compound, system, theory, remark, result
reaction Rh(CH2CHCHCH2)(Cp)* → Rh(CH2CHCHCH2)* + (Cp)* on Rh(111) precovered with 5.7 NH per nm², 1.57 nm² of surface per periodic cell, harmonic transition-state theory on rev-vdW-DF2, "this method missed its lab check on clean surfaces' barriers; an adsorbate's ring lies on the surface, and has nearly left its metal; an adsorbed state may be short-lived; may be too fast, as any rise to the separated fragments isn't counted", log10 of the forward rate coefficient in s⁻¹ at 200 °C 12.1; log10 of the forward rate coefficient in s⁻¹ at 300 °C 12.3; log10 of the forward rate coefficient in s⁻¹ at 400 °C 12.4
the reaction CH2CCHC* → CH2C* + CHC* on Ir(111) precovered with 3.9 O per nm², 1.03 nm² cell, harmonic transition-state theory on optB88-vdW//rev-vdW-DF2, the same calculation in rev-vdW-DF2 missed its lab check on clean surfaces' barriers, "log10 of the forward rate coefficient in s⁻¹ at 200 °C -1.1; log10 of the forward rate coefficient in s⁻¹ at 300 °C 1.5; log10 of the forward rate coefficient in s⁻¹ at 400 °C 3.4; log10 of the site-normalized backward rate constant in s⁻¹ at unit coverages, 300 °C 5.1"